bare W(110), reaction MoO2Br2 → MoO2Br* + Br* at a full inhibitor layer of bis(dimethylamino)dimethylsilane (bound by SiMe2(NMe2)2 → SiC4H12N* + C2H6N*; 1.3 per nm²), less one molecule per cell,, 1.48 nm² cell by rev-vdW-DF2//r2SCAN+rVV10 (remark: not checked against measurements; an unconfirmed saddle; other bonds change too) -> TS energy relative to separated reactants -4.32 eV, ΔE_TS, inhibited minus uninhibited surface, each at its best site 0.71 eV
pristine Ru(0001), reaction Ru(acac)3 → C15H20O6Ru* + H* (by C-H scission; Ru(acac)3 = tris(acetylacetonato)ruthenium) at a full inhibitor layer of acetic acid (bound by AcOH → C2H3O2* + ½ H2; 7.6 per nm²), less one molecule per cell,, A = 1.57 nm² per cell by r2SCAN+rVV10 -> length of the reacting C–H bond in the transition-state structure 1.64 angstrom, length of the reacting H–Ru bond in the transition-state structure 1.61 angstrom, length of the reacting C–Ru bond in the transition-state structure 2.27 angstrom
a-HfO₂ (6.7 OH/nm²), tetrakis(dimethylamido)hafnium adsorbed on a full inhibitor layer of acetic acid (bound by AcOH + OH* → C2H3O2* + H2O; 6.7 per nm²), less one molecule per cell,, A = 1.19 nm² per cell by rev-vdW-DF2//r2SCAN+rVV10 (remark: not checked against measurements; one patch of a glass that a learned potential made) -> molecular ΔE_ads (negative for binding) -0.78 eV
wurtzite CoO(0001) with 5.7 bridging OH per nm² (a model of cobalt's native oxide), reaction O-H* + RuCpEt(CO)2 → O-Ru(C5H5)(CO)2* + C2H6 (RuCpEt(CO)2 = dicarbonyl(cyclopentadienyl)(ethyl)ruthenium), 1.40 nm² cell by r2SCAN+rVV10 (remark: this method missed its lab check on barriers) -> activation energy E_a referenced to the adsorbed state 1.64 eV, TS energy relative to separated reactants 0.77 eV
hydroxylated hexagonal La2O3(0001), with 10.0 OH per nm², bis(ethylcyclopentadienyl)ruthenium adsorbed on a full inhibitor layer of butanethiol (bound by BuSH + OH* → C4H9S* + H2O; 5.8 per nm²), less one molecule per cell,, 1.20 nm² cell by optB88-vdW//r2SCAN+rVV10 (remark: not checked against measurements; the slab has a lower form; the surface has many forms, and lower ones may exist) -> molecular ΔE_ads (negative for binding) -1.08 eV
bare NiSi(010), in the setting Pnma, whose b is the shortest axis, reaction Mo(CO)6 → Mo(CO)5* + CO*, 1.13 nm² cell, gas at 10 Pa by transition-state theory on optB88-vdW//r2SCAN+rVV10 (remark: r2SCAN+rVV10 missed its lab check on sticking probabilities; a lower path may exist; the slab has a lower form) -> activation energy for reaction out of the adsorbed state from the Arrhenius equation at 250 °C 0.89 eV, log10 k_fwd (k_fwd in s⁻¹, adsorbed reactant) at 250 °C 6.4, log10(k_rev/s⁻¹) at 250 °C -1.9, log₁₀ of the forward reaction rate per surface site (s⁻¹) at 250 °C, back reaction ignored 0.7
bare Cu(111), reaction C3H7O* → C3H6O + H* at a full inhibitor layer of isopropanol (bound by iPrOH → C3H7O* + ½ H2; 3.4 per nm²), 1.48 nm² cell by transition-state theory on r2SCAN+rVV10 (remark: this method missed its lab check on layers' densities and losses) -> forward Arrhenius activation energy at 250 °C 1.02 eV, log10(A/s⁻¹) for the forward reaction at 250 °C 13.8, log10 k_fwd (k_fwd in s⁻¹) at 250 °C 4.0, log10(k_rev/s⁻¹) at 250 °C 5.7, Arrhenius activation energy for desorption of the gaseous product at 250 °C 0.45 eV, base-10 logarithm of the Arrhenius A factor for release of the gaseous product from the surface, in s⁻¹, at 250 °C 15.6
clean (100) surface of TiN, reaction [C6H6N]* + RuCpEt(CO)2 → [C6H6N]Ru(C5H5)Et(CO)* + CO (RuCpEt(CO)2 = dicarbonyl(cyclopentadienyl)(ethyl)ruthenium) at a full inhibitor layer of aniline (bound by aniline → C6H6N* + ½ H2; 4.5 per nm²), less one molecule per cell,, at a gas pressure of 10 Pa, in a 1.78 nm² simulation cell by transition-state theory on r2SCAN+rVV10 (remark: not checked against measurements; from a constrained structure, not a true saddle; the final products' energy is unknown; with estimated vibrations) -> log10(r_net / s⁻¹) per site at 150 °C, competing reactions neglected -31.2, log10(r_net / s⁻¹) per site at 250 °C, competing reactions neglected -25.7, log10(r_net / s⁻¹) per site at 350 °C, competing reactions neglected -21.8
Si(100)-(2×1), with one NH2 and one H on each dimer, and every NH2 on the same side of the row, reaction N-H* + Ru(EtCp)2 → N-Ru(EtCp)* + EtCpH (Ru(EtCp)2 = bis(ethylcyclopentadienyl)ruthenium) at a full inhibitor layer of butanethiol (bound by BuSH + NH2* → C4H9S* + NH3; 3.4 per nm²), less one molecule per cell,, 1.18 nm² cell, gas at 10 Pa by transition-state theory on optB88-vdW//r2SCAN+rVV10 (remark: not checked against measurements; crowded by its periodic images; with estimated vibrations) -> log10 k_fwd (k_fwd in s⁻¹, adsorbed reactant) at 250 °C -20.6
hydroxylated monoclinic ZrO2(-111), with 4.5 bridging OH per nm², carrying the product of O-H* + Ru(cymene)(chd) → O-Ru(cymene)(chd·H)*, reaction Ru(cymene)(chd·H)* + H2 → RuH(cymene)* + chd·H2, A = 1.33 nm² per cell by HSE06-D3(BJ)//r2SCAN+rVV10 (remark: not checked against measurements) -> reaction energy to the adsorbed products, relative to the separated reactants 0.26 eV, reaction energy between isolated reactants and isolated products 1.32 eV, energy required to desorb the gaseous product 1.05 eV
amorphous SiO₂ after drying, with exposed, strained Si and a free OH coverage of 1.4 per nm², reaction Mo(PhEt)2 → Mo(PhEt)* + PhEt (with further changes of bonds; Mo(PhEt)2 = bis(ethylbenzene)molybdenum), A = 1.45 nm² per cell by optB88-vdW//r2SCAN+rVV10 (remark: r2SCAN+rVV10 missed its lab check on barriers; a lower path may exist; a spin crossing wasn't calculated; one patch of a glass that a learned potential made; other bonds change too; the path was followed in a higher electronic state; the saddle may be that of another motion; the slab has a lower form) -> activation energy E_a referenced to the adsorbed state 1.08 eV, TS energy relative to separated reactants -0.29 eV
bare c-TaN(100) (distorted), inhibitor layer of aniline (bound by aniline → C6H6N* + ½ H2), A = 1.54 nm² per cell by r2SCAN+rVV10 (remark: this method missed its lab check on layers' densities and losses; its electronic state is in doubt) -> number of molecules per unit area at saturation (until sites run out or further molecules gain over 1.3 eV less than the first) 3.9 molecules per nm²
disordered RuO2 layer on Ru(0001), with 3.8 OH per nm² (a model of ruthenium's native oxide), reaction C5H7O2* + H2O → Hacac + OH* at a full inhibitor layer of acetylacetone (enol) (bound by Hacac + OH* → C5H7O2* + H2O; 2.5 per nm²), 1.57 nm² cell by r2SCAN+rVV10 (remark: this method missed its lab check on layers' densities and losses; one patch of a glass that a learned potential made) -> reaction energy between isolated reactants and isolated products 0.62 eV, annealed-surface reaction energy, separated reactants to separated products 0.48 eV
amorphous Si₃N₄ with surface densities of 4.3 NH₂ and 4.3 NH per nm², reaction [C8H17O3P]H* + Hf(NMe2)4 → [C8H17O3P]Hf(NMe2)3* + HNMe2 (Hf(NMe2)4 = tetrakis(dimethylamido)hafnium) at a full inhibitor layer of octylphosphonic acid (bound by OctPO3H2 + NH2* → PC8H18O3* + NH3; 4.3 per nm²), less one molecule per cell,, at a gas pressure of 10 Pa, in a 1.16 nm² simulation cell by transition-state theory on r2SCAN+rVV10 (remark: not checked against measurements; from a constrained structure, not a true saddle; its edge-sharing tetrahedra may be unusually reactive; one patch of a glass that a learned potential made; the reference layer relaxed to a lower form; the slab has a lower form; with estimated vibrations) -> activation energy for reaction out of the adsorbed state from the Arrhenius equation at 250 °C 1.02 eV, log10(ν / s⁻¹) of the reaction out of the adsorbed state at 250 °C 8.6, log10 k_fwd (k_fwd in s⁻¹, adsorbed reactant) at 250 °C -1.2, log10(k_rev/s⁻¹) at 250 °C 3.7, decadic logarithm of the reaction probability per incident molecule at 250 °C -15.0
pristine Rh(111), reaction HfCl4 → HfCl4* (between the inhibitors) at a full inhibitor layer of (dimethylamino)trimethylsilane (bound by SiMe3(NMe2) → SiC5H14N* + ½ H2; 2.0 per nm²), at a gas pressure of 10 Pa, in a 0.99 nm² simulation cell by transition-state theory on rev-vdW-DF2//r2SCAN+rVV10 (remark: not checked against measurements; from a constrained structure, not a true saddle; its electronic state is in doubt; r2SCAN+rVV10's magnetism here may be an artefact; the inhibitors move aside, over an unknown barrier; the top may be a constrained point on the way into the layer; with estimated vibrations) -> activation energy for reaction out of the adsorbed state from the Arrhenius equation at 250 °C 0.71 eV, log10 k_fwd (k_fwd in s⁻¹, adsorbed reactant) at 250 °C 5.7, log10(k_rev/s⁻¹) at 250 °C -2.3, decadic logarithm of the reaction probability per incident molecule at 250 °C -5.9
amorphous MoO₃ with an OH density of 4.1 nm⁻², as a model of native Mo oxide, reaction MoCl5 → MoCl4* + Cl* at a full inhibitor layer of (dimethylamino)trimethylsilane (bound by SiMe3(NMe2) + H* → SiC3H9* + C2H7N; 2.7 per nm²), A = 1.46 nm² per cell by HSE06-D3(BJ)//r2SCAN+rVV10 (remark: not checked against measurements; a product has no bond to the surface, and might desorb; an electron may have moved between the precursor and the surface; its electronic state is in doubt; may be too low, as electrons probably enter the slab's coarsely sampled conduction band; one patch of a glass that a learned potential made) -> reaction energy to the adsorbed products, relative to the separated reactants -0.63 eV